Calculated properties

TiPt2Al in P4/mmm, (110) surface, 8.0 Å film by r²SCAN => work function Φ 4.59 eV
MnPdNiAu in I-4m2, Cu_{Ni}, substitution level 1/8 by r²SCAN (remark: doubtful) => density of states within about 0.4 eV of the Fermi energy 0.625 states/eV per atom, DOS spin polarization near EF -6.78 %, largest atomic spin magnetic moment 4.185 μ_B